First-principles data

compound; system; theory; peak magnitude of the restoring force acting on the Al recoil [eV/Å]; outward z-displacement of Al at max. force [Å]; polar angle of the outgoing velocity as the Al comes free [deg]; in-plane kinetic energy of Al on leaving the surface [eV]; slab kinetic energy at the moment of Al escape [eV]; maximum substrate atom displacement at the moment of Al escape [Å]
clean Al(100) surface; recoil ejection of Al from the surface, kick 50° from the outward normal at a random open azimuth to the Al atom, which has 8 Al-Al bonds to the surface and is outermost, 1.27 nm² cell at 0 K, one trajectory after a recoil of 7.923 eV; r2SCAN molecular dynamics; 1.20; 3.33; 69; 3.21; 0.22; 0.37
bare α-Al2O3(0001); recoil ejection of Al from the surface, kick 25° from the outward normal at a random open azimuth to the Al atom, which has 3 Al-O bonds to the surface and is outermost, 1.37 nm² cell at 0 K, one trajectory after a recoil of 18.42 eV; r2SCAN molecular dynamics; 6.97; 0.90; 41; 1.33; 1.03; 0.29